Calculated properties

(-111) face of β-ZrF4, reaction Zr(C2H5)2* + F* + C2H6(g) → Zr(C2H5)3* + HF(g) at a top Zr atom (originally bonded to 6 F), 1.80 nm² cell; r²SCAN+rVV10 (remark: not checked against measurements); reaction energy of ligand uptake 3.33 eV
AgCl (100), reaction Ag* + pyridine(g) → Ag(py)* (py = pyridine) at a top Ag atom (originally bonded to 4 Cl), 1.81 nm² cell; r²SCAN+rVV10 (remark: not checked against measurements; the whole slab distorted, so it may not be the real surface); reaction energy of ligand uptake -0.92 eV
fluorinated rutile SnO2(110), with 9.3 F per nm², reaction Sn(SCH3)3* + F* + CH3SH(g) → Sn(SCH3)4* + HF(g) at a top Sn atom (originally bonded to 5 O and 1 F), 1.29 nm² cell; rev-vdW-DF2//r²SCAN+rVV10 (remark: not checked against measurements; a state may be metastable; sensitive to the slab's thickness); reaction energy of ligand uptake 1.00 eV
clean bixbyite Y2O3(111), reaction Y(CF3COO)* + CF3COOH(g) → Y(CF3COO)2* + H* (on O) at a top Y atom (originally bonded to 5 O), 1.94 nm² cell; HSE06-D3(BJ)//r²SCAN+rVV10 (remark: not checked against measurements; a state may be metastable); reaction energy of ligand uptake -1.78 eV
5-fold site on the GaF3(01-12) surface, reaction Ga(OH)2* + F* + H2O(g) → Ga(OH)3* + HF(g) at a top Ga atom (originally bonded to 5 F), 2.01 nm² cell; ωB97M-V//r²SCAN+rVV10 (remark: not checked against measurements); reaction energy of ligand uptake 0.05 eV
α-AlF3(01-12) at its sixfold site, reaction Al(tfac)2* + F* + Htfac(g) → Al(tfac)3* + HF(g) (tfac = trifluoroacetylacetonate) at a top Al atom (originally bonded to 6 F), 1.92 nm² cell; r²SCAN+rVV10 (remark: not checked against measurements; a state may be metastable); reaction energy of ligand uptake 1.93 eV
GaN(0001) with three Cl for every four top Ga atoms, reaction Ga* + Cl* + H(Me2amd)(g) → Ga(Me2amd)* + HCl(g) (Me2amd = N,N'-dimethylacetamidinate) at a top Ga atom (originally bonded to 3 N and 2 Cl), 1.05 nm² cell; ωB97M-V//r²SCAN+rVV10 (remark: not checked against measurements; the polar slab has an unscreened field); reaction energy of ligand uptake -0.03 eV
hexacoordinate site on the (100) face of ScF3, reaction Sc* + CO(g) → Sc(CO)* at a top Sc atom (originally bonded to 6 F), 1.62 nm² cell; rev-vdW-DF2//r²SCAN+rVV10 (remark: not checked against measurements; a state may be metastable); reaction energy of ligand uptake -0.24 eV